Formula, Symmetry, System, Theory, Strain normal to the (0001) plane [%]
Be2YNbSi2, P-3m1, -2% biaxial strain in the (0001) plane, PBEsol, 1.399
scandium (Sc), R-3m, +2% biaxial strain in the (0001) plane, PBEsol, -1.131